Computed values

crystal  symmetry  theory  result
CuRh2Y3  #123  r2SCAN meta-GGA  magnetization M 0.00 μB per atom
Na4PbSe6Si2 (10-1) surface  #5  r2SCAN+rVV10  E_surf 0.48 J/m^2
ordered Hg0.25Cd0.75S  #31  HSE06 hybrid DFT  magnetization M 0.00 μB per atom
In2O9Sc4  #165  r2SCAN meta-GGA  calculated E_gap 4.44 eV